Computed values

compound, space group, case, functional, remark, result
gas-phase dissociative electron attachment e⁻ + Ir(MeCp)(C4H6) → Ir(C4H6) + MeCp⁻, -, ligand: butadiene, r2SCAN-D4//ωB97X-D3(BJ), not checked against measurements, 0 K thermochemical threshold energy 3.69 eV
the gas-phase reaction WOCl4 → WOCl3 + Cl, -, -, PBE0-D3(BJ), -, BDE_298 286.5 kJ mol⁻¹; reaction entropy at 298 K and 1 bar 162 J/(mol K)
gas-phase dissociative ionization e⁻ + 1-C6H12 → nPr⁺ (rearranged) + allyl + 2 e⁻, -, "parent molecule: 1-hexene, allyl: allyl radical", B2GP-PLYP-D3(BJ)//ωB97X-D3(BJ), this method's mean absolute error is over its lab check's limit, 0 K thermochemical threshold energy 10.24 eV
"one Ru atom on free-standing pristine monolayer 1H-WSe2, at 2% biaxial tension", -, "where it lands, in a periodic sheet of 81 atoms", HSE06+rVV10 on r2SCAN+rVV10 geometries, -, E_HOMO vs. vacuum level on the side with the atom -5.05 eV; ε_LUMO relative to E_vac on the atom's side -3.69 eV
"clean (2×1)-reconstructed Si₀.₅Ge₀.₅(001) under −2.0% epitaxial strain, matched to Si", -, "reaction SiH2Cl2(g) → SiHCl2* + H* (dissociative adsorption) at the two atoms of one dimer (bare Si and bare Si), in-plane supercell area 2.36 nm²", transition-state theory on r2SCAN+rVV10, this method missed its lab check on barriers; one random arrangement of the alloy, "lg(r/s⁻¹) per free surface site, gas → TS, 1 Torr, 400 °C 2.3; lg(r/s⁻¹) per free surface site, gas → TS, 1 Torr, 600 °C 2.1; lg(r/s⁻¹) per free surface site, gas → TS, 1 Torr, 800 °C 2.0; lg(r/s⁻¹) per free surface site, gas → TS, 1 Torr, 1000 °C 2.0; log10 k_ads→TS (k in s⁻¹) at 400 °C 9.9; log10 k_ads→TS (k in s⁻¹) at 600 °C 10.3"
single C adatom on a freestanding 1T-PtSe₂ monolayer, -, -, HSE06, the same atoms are lower as another defect; an unsure charge correction; such values missed their lab check, charge-state transition level (2+/+) referenced to the VBM -0.33 eV; charge-state transition level (2+/+) under the CBM 2.31 eV; defect level ε(+2/+1) with respect to the vacuum level -6.46 eV
Si(111):F with one F per top Si, -, "etch step (*Si)3SiF + CF3(g) → (*Si)2SiF(CF3) + *Si• (CF3• breaking the Si-Si back bond), 1.15 nm² slab cell", RPBE//r2SCAN+rVV10, not checked against measurements, "adsorption energy E_ads prior to reaction, with negative values for exothermic adsorption 0.15 eV; ΔE (separated reactants → product, best site) 0.58 eV"
gas-phase encounter complex of HfCl₄ and SiF(OSiH₃)₃ leading to HfCl₃F and SiCl(OSiH₃)₃, -, singlet; second reactant: a molecular model of a fluoride; surface modeled: silica, ωB97X-D3(BJ), -, "ΔS(298 K, 1 bar) relative to separated reactants -168.2 J/(mol K); net charge of the first reactant fragment from Hirshfeld population analysis -0.09 e"
cristobalite-like germanium diselenide, I4̄2d, Gd-on-Ge substitution, r2SCAN+rVV10 with HSE06 band edges + a polaron self-interaction correction, not converged with the cell's size; a charge may not be stable; this method missed its lab check; 4f levels left out, charge-state transition level (+/0) referenced to the VBM 0.57 eV; charge-state transition level (+/0) under the CBM 1.81 eV; charge-state transition level (0/-) referenced to the VBM 0.59 eV; charge-state transition level (0/-) under the CBM 1.78 eV
(10-14) CoCl₂ surface, -, "reaction Co* + 2 Cl* + H2(g) → Co vacancy + CoHCl(g) + HCl(g) at a top Co atom (originally bonded to 5 Cl), 1.49 nm² slab cell", HSE06-D3(BJ)//r2SCAN+rVV10, r2SCAN+rVV10 missed its lab check on which materials etch; a structure isn't fully relaxed, overall ΔE per removed atom 4.60 eV
gas-phase dissociation SnMe2(iPr)⁻ → SnMe(iPr)⁻ + CH3, -, -, ωB97M-V//ωB97X-D3(BJ), not checked against measurements, fragmentation energy at 0 K 2.54 eV
the reaction CF3C(O)CC(CF3)O* → CC(CF3)O* + CF3CO* on Ir(111), -, -, harmonic transition-state theory on rev-vdW-DF2, this method missed its lab check on barriers, "lg(k_fwd/s⁻¹) at 200 °C 6.9; lg(k_fwd/s⁻¹) at 300 °C 7.9; lg(k_fwd/s⁻¹) at 400 °C 8.6; log10 k_b (s⁻¹ per site, unit coverages) at 300 °C 5.4"